We ran GGA-PBEsol on CsO₃Cl (P2₁/m) and found that its average nearest-neighbor distance at the 9-coordinate Cs site is 3.203 angstrom.